Simulation summary

Compound, Case, Theory, Remark, Transition level below conduction band (+2/0) [eV], Transition level above valence band (+2/0) [eV]
+2 charged peroxide defect (self-trapped holes) in amorphous InGaZnO4, "within a few Å of an O site at E_V, initially d(O–Ga) = 1.87 Å and d(O–Zn) = 1.94, 2.07 Å", DD-PBE0, "a learned potential made the glass; not checked against measurements, and a related check on crystals missed; one site in one model", 1.93, 1.50